compound, symmetry, functional, largest atomic moment [μB], magnetisation [T], lead of parallel spins over the best other order [meV per magnetic atom]
CuRa₂O₃, #63, r2SCAN+U, 0.53, 0.00, -84